We ran DFT (PBEsol) on the band of the O-H stretch of OH bonded to Si (2 modes per cell) at the reacting site before the step O-H* + Hf(NEtMe)4 → O-Hf(NEtMe)3* + HNEtMe on Si(100)-(2×1) surface made up of H–Si–Si–OH dimers with all OH groups on one side of the row (1.2 nm² per periodic cell) and found that its intensity-weighted mean harmonic frequency is 3675 1/cm.
When the band of the O-H stretch of hydrogen-bonded OH bonded to Si (the 3rd highest in wavenumber of 3 such; one mode per cell) at the reacting site before the step O-H* + HfCl4 → O-HfCl3* + HCl on amorphous SiO<sub>2</sub> slab bearing 4.1 OH per square nanometer of surface (1.5 nm² per periodic cell) is calculated with rev-vdW-DF2 (remark: such values missed their lab check in r2SCAN+rVV10; one small patch, and a learned potential made the glass), the band position (harmonic approximation) is 3373 1/cm.
When the band of the C-C stretch of CH bonded to two C (the higher in wavenumber of 2 such; one mode per cell) at the reacting site after the step O-H* + Hf(MeCp)2Me(OMe) → O-Hf(MeCp)2(OMe)* + CH4 on hydroxylated α-Al<sub>2</sub>O<sub>3</sub>(0001) (15.3 bridging OH/nm²) (1.4 nm² per periodic cell) is calculated with r²SCAN+rVV10 (remark: such values missed their lab check in r2SCAN+rVV10; the product may have lower forms), the band position (harmonic approximation) is 1547 1/cm and the harmonic wavenumber with deuterium substituted for hydrogen is 1500 1/cm.
We ran rev-vdW-DF2 on the band of the antisymmetric Si-C stretch of CH3 bonded to Si (mixed with the rock of CH3 bonded to Si; skeletal bend at Si bonded to two C, Cl and N; one mode per cell) at the reacting site after the step N-H* + SiMe3Cl → N-SiMe2Cl* + CH4 on β-Si<sub>3</sub>N<sub>4</sub>(0001) surface terminated with 6.0 NH<sub>2</sub> and 6.0 NH per nm² (1.5 nm² per periodic cell) (remark: such values missed their lab check in r2SCAN+rVV10; the product may have lower forms) and found that its band position (harmonic approximation) is 781 1/cm.